First-principles data

Crystal  Space group  Case  Method  Remark  Result
WMoSTe₃  P3m1  neutral S on the Te site (STe) (site 1 of 3), +2.4% biaxial strain in the (0001) plane of the ordered structure, 24-atom supercell  rev-vdW-DF2  -  mean outward displacement of first-shell atoms from the defect site -0.087 angstrom; maximum atomic displacement in the host lattice 0.093 angstrom
Ti₂AlC MAX phase  P6₃/mmc  neutral Ti on the Al site (TiAl), calculated in a cell of 32 atoms  GGA-PBEsol  -  mean outward displacement of first-shell atoms from the defect site 0.003 angstrom; maximum atomic displacement in the host lattice 0.033 angstrom
Si6GeC5  P31m  neutral Si vacancy (site 1 of 3), 36-atom cell  r²SCAN  -  mean outward displacement of first-shell atoms from the defect site 0.060 angstrom; maximum atomic displacement in the host lattice 1.828 angstrom
PtAgCu3  R3m  neutral Pt-on-Ag antisite, 35-atom cell  GGA-PBE  -  mean outward displacement of first-shell atoms from the defect site -0.018 angstrom; maximum atomic displacement in the host lattice 0.047 angstrom
AgAl₆  C2/m  neutral Al monovacancy (VAl) (next to 1 Ag and 11 Al), calculated in a cell of 28 atoms  GGA-PBEsol  -  mean outward displacement of first-shell atoms from the defect site -0.050 angstrom; maximum atomic displacement in the host lattice 0.094 angstrom
Be₂TaVB₂  P6̄m2  neutral Ta on the Be site (Ta_Be), calculated in a cell of 24 atoms  GGA-PBEsol  -  mean outward displacement of first-shell atoms from the defect site 0.103 angstrom; maximum atomic displacement in the host lattice 0.332 angstrom
PbSi₃C₄  Pmm2  neutral C monovacancy (VC) (next to 2 Si), calculated in a cell of 32 atoms  GGA-PBEsol  doubtful: the result may have an error that comes from the set-up or the analysis  mean outward displacement of first-shell atoms from the defect site 0.129 angstrom
Ni3Zn2O8  P63mc  neutral Zn vacancy (4-fold site), 26-atom cell  r²SCAN  -  mean outward displacement of first-shell atoms from the defect site 0.021 angstrom; maximum atomic displacement in the host lattice 0.032 angstrom
Ti₂TaNbRu₄  R3̄m  neutral Ru on the Ta site (RuTa), calculated in a cell of 32 atoms  r²SCAN  -  mean outward displacement of first-shell atoms from the defect site 0.118 angstrom; maximum atomic displacement in the host lattice 0.206 angstrom
CaCrO4  I41/amd  neutral O vacancy, 36-atom cell  GGA-PBE  -  mean outward displacement of first-shell atoms from the defect site 0.320 angstrom; maximum atomic displacement in the host lattice 0.323 angstrom
Ga₂AlSb₃  P3m1  neutral Ga monovacancy (VGa) (site 1 of 2), calculated in a cell of 24 atoms  r²SCAN  -  mean outward displacement of first-shell atoms from the defect site -0.216 angstrom; maximum atomic displacement in the host lattice 0.262 angstrom
Ti₂TaNi₂Al₁₁  P4mm  neutral Al monovacancy (VAl) (site 7 of 7), calculated in a cell of 32 atoms  GGA-PBE  -  mean outward displacement of first-shell atoms from the defect site -0.087 angstrom; maximum atomic displacement in the host lattice 0.149 angstrom
MgHfB4  Pmmm  neutral Mg-on-Hf antisite, 24-atom cell  r²SCAN  -  mean outward displacement of first-shell atoms from the defect site 0.021 angstrom; maximum atomic displacement in the host lattice 0.042 angstrom
TiVO₄  P4̄2₁m  neutral vanadium on the Ti site, calculated in a cell of 24 atoms  GGA-PBEsol  -  mean outward displacement of first-shell atoms from the defect site -0.033 angstrom; maximum atomic displacement in the host lattice 0.096 angstrom
wurtzite InN  P63mc  neutral N vacancy, 36-atom cell  r²SCAN  -  mean outward displacement of first-shell atoms from the defect site -0.048 angstrom; maximum atomic displacement in the host lattice 0.049 angstrom
TiIrO4  Cmmm  neutral Ti-on-Ir antisite, 24-atom cell  GGA-PBEsol  -  mean outward displacement of first-shell atoms from the defect site -0.014 angstrom; maximum atomic displacement in the host lattice 0.055 angstrom